PBE0-D3(BJ) gives the gas-phase reaction HfCp2H2 → HfCp2H + H a Hf-H bond length to the leaving ligand in the reactant of 1.843 Å, a total Wiberg-Mayer bond order to the dissociating ligand of 0.81, a relaxed bond stiffness (inverse compliance) of the bond being cleaved of 160 N/m, a q_Bader(LG), reactant (LG = leaving group) of -0.54 e and a vertical electronic dissociation energy (unrelaxed fragments) of 330 kJ mol⁻¹.
PBE0-D3(BJ) predicts that the gas-phase reaction HfCpH3 → HfCpH2 + H has a Hf-H bond length to the leaving ligand in the reactant of 1.850 Å, a total Wiberg-Mayer bond order to the dissociating ligand of 0.83, a relaxed bond stiffness (inverse compliance) of the bond being cleaved of 162 N/m, a q_Bader(LG), reactant (LG = leaving group) of -0.58 e and a vertical electronic dissociation energy (unrelaxed fragments) of 343 kJ mol⁻¹.